With DFT-r2SCAN, we obtain for monoclinic SrPtP6 (C2/m) an average distance from the Pt site to its 4 nearest neighbors of 2.376 Å.